DFT results

With HSE06 at r2SCAN's lattice, we obtain for the F_C defect in cubic diamond (carbon) (charge -2, C1 symmetry, atom: the defect's F, with 1 C as neighbours) a single-atom (Einstein) wavenumber (stiffest axis, with all other atoms held) of 930 cm-1.

Calculations on the (O_i–B_Si) defect complex in 4H-carborundum (4H polytype, charge -1, Cs symmetry, atom: the defect's B, with 1 O and 3 C as neighbours) with r²SCAN yield a single-atom (Einstein) wavenumber (stiffest axis, with all other atoms held) of 898 cm-1, a single-atom (Einstein) wavenumber (middle axis, with all other atoms held) of 637 cm-1 and a single-atom (Einstein) wavenumber (softest axis, with all other atoms held) of 633 cm-1.

Calculations on Ga on Al's site next to Si on Al's site in alpha-Al2O3 [R-3c] (charge +1, C1 symmetry, atom: the defect's Si, with 6 O as neighbours) with PBEsol at r2SCAN's lattice yield a single-atom (Einstein) wavenumber (stiffest axis, with all other atoms held) of 532 cm-1.

With PBEsol at r2SCAN's lattice, we obtain for the (Zn_Ga–S_As) defect complex in zinc-blende gallium(III) arsenide [F-43m] (charge 0, C3v symmetry, atom: the defect's S, with 3 Ga and 1 Zn as neighbours) a single-atom (Einstein) wavenumber (stiffest axis, with all other atoms held, 64-site cell, one k-point) of 242 cm-1.

With r²SCAN, we obtain for P on N's site next to interstitial Be in wurtzite GaN [P63mc] (charge +2, Cs symmetry, atom: the defect's Be, with 3 N and 6 Ga as neighbours) a single-atom (Einstein) wavenumber (stiffest axis, with all other atoms held) of 695 cm-1, a single-atom (Einstein) wavenumber (middle axis, with all other atoms held) of 679 cm-1 and a single-atom (Einstein) wavenumber (softest axis, with all other atoms held) of 449 cm-1.